Simulation summary

With RPBE ΔSCF on r²SCAN+rVV10 geometries, we obtain for a surface Pt atom (bonded to 9 Pt, and to C and Mo of the adsorbate; 0.1 Å above the adsorbate-free surface's top heavy atom; one of 2 alike) beside reacted Mo(CO)6 (split into C5MoO5 (on Pt) and CO (on Pt)) on bare (111)-oriented platinum surface (surface coverage 0.94 nm⁻²) (remark: its lab check passed, but had no case like this; other products may be lower) a Pt 4f7/2 BE (vs. EF, one-point calibration to experiment) of 71.32 eV and a Pt 4f7/2 CLS relative to the substrate component of 0.26 eV.